DFT results

Li2SiF6 [P321]
functional: r2SCAN
bulk modulus K: 53 GPa

TaBO4 [I41/amd]
functional: HSE06
calculated energy gap: 5.30 eV

orthorhombic ordered Ta₀.₅Nb₀.₅NCl [Pmm2]
functional: r2SCAN
mean atomic volume: 18.5 Å^3/atom

tetragonal Cd₂Pt [P4/mmm]
functional: r2SCAN
magnetization M: 0.00 μB/atom

CsBOS [Cmc21]
functional: r2SCAN+rVV10
theoretical density: 3.22 g/cc
cohesive energy: 5.02 eV per atom

orthorhombic strontium azide (Sr(N₃)₂) [Fddd], compare: mixture
functional: LDA
DFT-LDA bandgap E_g: 3.58 eV

CsTl7(TeO3)4 [P1]
functional: r2SCAN
ε_∞ (r2SCAN): 4.70

orthorhombic Mg₂Li₆Si₃ [Immm]
functional: r2SCAN
ΔE_f: -0.21 eV per atom